r²SCAN+rVV10 predicts that a surface Hf atom (bonded to 3 O and 4 F, and to O of the adsorbate; 2.1 Å below the adsorbate-free surface's top heavy atom) beside intact adsorbed MoO2Cl2 on fluorinated monoclinic HfO₂(-111) with a surface F density of 18.3 × 10¹⁴ cm⁻² (adsorbate coverage of 0.76 per nm²) (remark: the surface is metastable, as it has a lower form; a bond of the surface opens) has a minimum Hf–O bond length of 1.97 Å, a maximum bond distance r_max(Hf–O) of 2.31 Å, a minimum Hf–F bond length of 2.05 Å, a maximum bond distance r_max(Hf–F) of 2.39 Å and a Hf–O bond length to the adsorbate of 2.18 Å.